DFT results

Compound, Case, Method, Remark, Result
"dehydrated a-SiO2 (strained, exposed Si sites, 1.4 free OH nm⁻²)", "O atom (in CH3O; bonded to C, and to Si of the surface) of reacted SiPh(OMe)3 (split into C8H11O2Si (on O) and CH3O (on Si)), adsorption density 0.69 nm⁻²", r2SCAN ΔSCF on r2SCAN+rVV10 geometries, "its lab check passed, but had no case like this; one small patch, and a learned potential made the glass; the surface is metastable, as it has a lower form; other products may be lower", BE(O 1s) relative to E_vac of the surface prior to adsorption (single-line experimental calibration) 537.42 eV; XPS chemical shift of O 1s from the substrate component -0.74 eV; initial-state O 1s chemical shift referenced to the substrate signal -0.83 eV; O 1s final-state shift vs. the substrate line 0.09 eV
bare (0001) surface of α-Al2O3, "surface O atom (bonded to Al, and to Si of the adsorbate; 1.0 Å above the adsorbate-free surface's top heavy atom) beside reacted SiHCl3 (split into Cl2HSi (on Al and O) and Cl (on Al)), adsorption density 0.73 nm⁻²", r2SCAN ΔSCF on r2SCAN+rVV10 geometries, "its lab check passed, but had no case like this; other products may be lower", BE(O 1s) relative to E_vac of the surface prior to adsorption (single-line experimental calibration) 536.82 eV; XPS chemical shift of O 1s from the substrate component 1.48 eV; initial-state O 1s chemical shift referenced to the substrate signal 1.35 eV; O 1s final-state shift vs. the substrate line 0.13 eV
monoclinic HfO2(-111) hydroxylated to 2.3 bridged and 2.3 terminal OH groups/nm², "surface O atom (bonded to 3 Hf, and to Si of the adsorbate; 1.0 Å below the adsorbate-free surface's top heavy atom) beside intact adsorbed Si(nPr)(OMe)3, adsorption density 0.76 nm⁻²", r2SCAN ΔSCF on r2SCAN+rVV10 geometries, "its lab check passed, but had no case like this", BE(O 1s) relative to E_vac of the surface prior to adsorption (single-line experimental calibration) 535.95 eV; XPS chemical shift of O 1s from the substrate component 0.74 eV; initial-state O 1s chemical shift referenced to the substrate signal 0.33 eV; O 1s final-state shift vs. the substrate line 0.41 eV
adsorbate-free Ru(0001), "O atom (bonded to N) of intact adsorbed NO, adsorption density 0.99 nm⁻²", PBEsol ΔSCF on r2SCAN+rVV10 geometries, -, "E_B(O 1s) (E_F = 0, calibrated to one experimental line) 530.38 eV"